H$_2$* dissociation to 2 H* on IrAl(110) (Al/Ir termination, 8.8 CH$_3$/nm² precoverage), supercell area of 1.02 nm² by rev-vdW-DF2 (remark: the barrier may be too low, as DFT didn't follow the whole path) -> H–H distance at the transition state (breaking bond) 1.18 Å, ν‡ (magnitude of the imaginary frequency, fixed slab) 656 cm^-1, total net Bader charge of the adsorbed species in the TS geometry -0.51 e, ZPE difference between transition state and initial state 0.03 eV